Crystal & Space group & System & Theory & Remark & Result \\
\hline
Sc4Ir3 & R-3m & Nb substituting for Sc (7-fold site), 1 in 16 & r2SCAN+SOC & - & density of states within about 0.4 eV of the Fermi level 0.479 states/eV per atom \\
YGaSe$_{2}$ & R-3m & Se$_{\mathrm{Ga}}^{×}$, 28-atom supercell, referenced to the pure elements & vdW-DF-cx & doubtful: it includes the strain energy of another functional's geometry & defect formation energy 2.55 eV \\
PtCu$_{2}$Al & I-4m2 & Cu$_{\mathrm{Al}}^{×}$, 32-atom supercell & PBEsol & - & density of states within about 0.4 eV of the Fermi level 0.322 states/eV per atom \\
Hf$_{2}$MoPd & Fm-3m & - & LDA & - & density of states within about 0.2 eV of the Fermi level 0.422 states/eV per atom; mean Fermi velocity 4.426 10⁵ m/s \\
Sn$_{2}$S$_{3}$Te & C2/m & two-dimensional structure, 1L & r2SCAN+D3(BJ)-ATM+SOC & doubtful: it includes the strain energy of another functional's geometry & energy of formation -0.38 eV per atom \\
Ir$_{6}$Al$_{2}$B(111) surface & Fm-3m & d$_{slab}$ = 13.6 Å & r²SCAN & - & mean distance to the nearest neighbour 2.188 Å; distance between the film's outermost nuclei 11.24 Å; shortest distance between two atoms 2.005 Å \\
VSiTe & P4/nmm & sheet, 2 layers & r2SCAN+D3(BJ) & - & density of states within about 0.2 eV of the Fermi level 0.563 states/eV per atom \\
Pd2GeO6 & C2/m & - & r2SCAN+D3(BJ)-ATM & - & energy of formation -0.86 eV per atom \\
In$_{2}$GaTeSe$_{2}$ & P3m1 & - & r2SCAN+D3(BJ) & - & calculated widest gap near the Fermi level 0.479 eV; calculated gap between filled and empty levels 0.479 eV \\
Cr$_{2}$GaSe$_{4}$ & Fd-3m & Se$_{\mathrm{i}}^{×}$, 28-atom supercell, referenced to the pure elements & r²SCAN & doubtful: it includes the strain energy of another functional's geometry & defect formation energy 2.84 eV \\
CaFe2Si2 & I4/mmm & (101) surface, 10.8 Å film & rMS-RPBEl & - & density of states within about 0.2 eV of the Fermi level 0.332 states/eV per atom; spin polarisation near the Fermi level 35.38 %; largest spin moment on one atom 2.067 μB \\
Te$_{2}$As$_{2}$Se & - & Te$_{\mathrm{Se}}^{×}$ in a sheet, 60-atom supercell & HSE06 & - & electron affinity 4.00 eV \\